Calculations on the reaction Sr-O + NH3 → Sr-NH2 + H-O of one molecule with one Sr-O bond in vitreous SrTiO3 (at one 2.61 Å bond picked for a low product, with the attacked Sr bonded to 8 O, and the leaving O to 1 Ti and 3 Sr at angles of 87°, 104° and 159° to the bond, at the transition state) with r²SCAN+rVV10 (remark: a learned potential made the glass; other bonds change too; the attacked bond doesn't fully break) yield a Bader charge of the attacked Sr of 1.62 e, a Bader charge of the leaving O of -1.32 e, a Bader charge of the molecule's N of -1.40 e and a Bader charge of the transferred H of 0.52 e.